DFT results

crystal	case	functional	remark	Si–H bond length [angstrom]	Si–N bond length [angstrom]	bond length between adsorbate Si and surface F [angstrom]	z − z(top heavy atom of the adsorbate-free surface) [angstrom]
Si(100)-(2×1), with one F on each dimer atom	Si atom (in H8NSi3; bonded to 2 H and N, and to F of the surface) of reacted trisilylamine (split into FH8NSi3 (with F from the slab, with no bond to the surface) and H (on Si)), coverage 0.85 per nm²	r2SCAN+rVV10	other products may be lower	1.47	1.71	1.62	1.5